Mg4SeSTe2 (I-4) | PBEsol+D3 | aggregate shear-wave velocity V_S 1.907 km/s | Debye temperature (elastic) 210.0 K
YMoO3 (#62), (001) facet, 10.4 Å thick | hybrid DFT (HSE06) (remark: not the ground state) | EA 2.12 eV
SrZn (#62), (001) facet, 15.5 Å thick | DFT (PBEsol) | vacuum work function 2.78 eV
MgCu5 (#155), (10-10) facet, 6.5 Å thick | r2SCAN+rVV10 | surface energy 1.79 J/m^2
Ag2Zn5Al (I4/mmm), In substituting for Zn (next to 4 Ag, 2 Al and 6 Zn), 1 in 20 | DFT (r2SCAN) | DOS within ~0.4 eV of E_F 0.285 states/eV per atom
Sn2Ge8S2TeSe7 (#6) | PET-OMat-S (machine-learned potential) | G_Hill 19.77 GPa | Young's modulus (Voigt–Reuss–Hill average) 49.52 GPa | maximum zone-centre vibrational frequency of the computational cell 247.6 cm-1 | Poisson's ratio (Voigt–Reuss–Hill average) 0.252 | longitudinal wave velocity of the polycrystalline aggregate 3.373 km/s | aggregate shear-wave velocity V_S 1.941 km/s
EuTiO3Cl (C2/m) | hybrid DFT (HSE06) | magnetic moment per atom 1.00 μB per atom
Sn3Se2S4 (#8) | r2SCAN+D3(BJ) (remark: doubtful) | effective mass of electrons 0.55 m₀
Ta8VCr3Fe4 (#123) | TM (remark: doubtful) | magnetic moment per atom 0.02 μB per atom
Sc6IrRh3Cu2 (Cm) | SevenNet-0 (machine-learned potential) | formation energy -0.81 eV per atom
AgMnO2 (C2/m), (100) surface, 10.7 Å film | vdW-DF-C09 (remark: not the ground state) | EA 4.50 eV
EuZnSbF (#129) | hybrid DFT (HSE06) | highest spin moment of any atom 6.862 μ_B